NaGaSbH (No. 186) by HSE06+BSE → median photon energy hν for optical transitions 3.144 eV
CuNbO₃ (No. 14), (001)-plane biaxial strain: -2% by PBEsol → median photon energy hν for optical transitions 3.490 eV, total energy per atom referenced to zero strain 6.985 meV per atom, mean biaxial stress (tension positive) -4.895 GPa
Cs2AuRhF6 (Fm-3m), on the lattice of Cs2AgRhF6 by r²SCAN → median photon energy hν for optical transitions 5.699 eV
Cd₅BeSSe₅ (No. 156) by r²SCAN → median photon energy hν for optical transitions 5.602 eV
NaScTe₂ (No. 166) by r²SCAN → median photon energy hν for optical transitions 3.904 eV
CuAlSnSe₄ (No. 82) by PBEsol → median photon energy hν for optical transitions 3.541 eV
AgRbK2Cl4 (P2/m) by r²SCAN → median photon energy hν for optical transitions 10.27 eV
magnesium telluride (No. 136), +1% axial strain in the [100] direction by TASK → median photon energy hν for optical transitions 7.208 eV
ordered ZnS₀.₆₂₅Se₀.₂₅Te₀.₁₂₅ (No. 156) by PBEsol → median photon energy hν for optical transitions 5.499 eV
Ta₃SBr₇ (No. 8), -3% axial strain in the [010] direction by r2SCAN+D3(BJ) → median photon energy hν for optical transitions 5.304 eV, total energy per atom referenced to zero strain 8.024 meV per atom, uniaxial stress σ (positive in tension) -3.462 GPa
cotunnite HfO2 (Pnma) by SCAN → median photon energy hν for optical transitions 9.397 eV
CdZn3O4 (R-3m) by AK13 → median photon energy hν for optical transitions 7.954 eV
PbSnZn₂Te₄ (No. 156) by PBEsol → median photon energy hν for optical transitions 3.120 eV
CN₆O (No. 62) by r2SCAN+D3(BJ) → median photon energy hν for optical transitions 6.765 eV
CsPbBr3 (P4/mbm) by PBEsol → median photon energy hν for optical transitions 5.003 eV
carbon dioxide (No. 136), P = 4 GPa by rev-vdW-DF2 → median photon energy hν for optical transitions 9.062 eV
HgN₄H₈Cl₂ (No. 12) by r²SCAN → median photon energy hν for optical transitions 9.766 eV
CuCNO (P63mc) by SCAN+rVV10 → median photon energy hν for optical transitions 6.943 eV
Sc₂VAsO₈ (No. 82) by PBEsol → median photon energy hν for optical transitions 6.597 eV
ordered Ge₁.₅Si₁.₅C (No. 25), -1.2% axial strain in the [001] direction by r²SCAN → median photon energy hν for optical transitions 4.622 eV, total energy per atom referenced to zero strain 1.239 meV per atom, uniaxial stress σ (positive in tension) -2.038 GPa
KAlSiO₄ (No. 82) by mBJ → median photon energy hν for optical transitions 16.75 eV
ordered Hg₀.₁₂₅Zn₀.₈₇₅S₀.₇₅Se₀.₂₅ (No. 156) by PBEsol → median photon energy hν for optical transitions 5.614 eV, directionally averaged hole effective mass (harmonic mean) 0.500 m_0
cesium hexafluorotantalate (No. 166) by HSE06+BSE → median photon energy hν for optical transitions 12.73 eV
LaHfSbO₆ (No. 149), (112̄0)-plane biaxial strain: +0.5% by PBEsol → median photon energy hν for optical transitions 8.416 eV, total energy per atom referenced to zero strain 0.320 meV per atom, mean biaxial stress (tension positive) 0.927 GPa
La₂Hf₂O₅Se₂ (No. 139) by r²SCAN → median photon energy hν for optical transitions 6.973 eV
CsCaSbCl₆ (No. 149), (0001)-plane biaxial strain: +0.5% by r²SCAN → median photon energy hν for optical transitions 7.906 eV, total energy per atom referenced to zero strain 0.102 meV per atom, mean biaxial stress (tension positive) 0.127 GPa
beta-PbO (Pbcm) by rev-vdW-DF2 → median photon energy hν for optical transitions 4.649 eV
SrSbAsO₆ (No. 149) by HSE06+BSE → median photon energy hν for optical transitions 9.409 eV
ordered Al₀.₇₅Ga₀.₂₅N (No. 221) by PBEsol → median photon energy hν for optical transitions 8.700 eV
ordered Sn₀.₂₅Ge₀.₇₅Se₀.₇₅Te₀.₂₅ (No. 38), biaxially strained by +2% in the (100) plane, cell otherwise fixed by r²SCAN → median photon energy hν for optical transitions 1.978 eV, total energy per atom referenced to zero strain 5.625 meV per atom, mean biaxial stress (tension positive) 1.842 GPa
Cu₂SiSe₃ (No. 9) by MS1 → median photon energy hν for optical transitions 3.921 eV
CdHg₃Zn₃Se₇ (No. 160) by mTASK → median photon energy hν for optical transitions 5.405 eV